At the r²SCAN+rVV10 level, the reaction Ru(dmpd)2 → C14H21Ru* + H* (by C-H scission; Ru(dmpd)2 = bis(2,4-dimethylpentadienyl)ruthenium) at a full inhibitor layer of butanethiol (bound by BuSH → C4H9S* + ½ H2; 5.7 per nm²), less one molecule per cell, on bare Ru(0001) surface (supercell area of 1.57 nm²) (remark: an unconfirmed saddle) shows a net Bader charge of the reacting Ru atom at the TS of 0.01 e, a net Bader charge of the reacting C atom at the TS of -0.08 e and a net Bader charge of the reacting H atom at the TS of -0.10 e.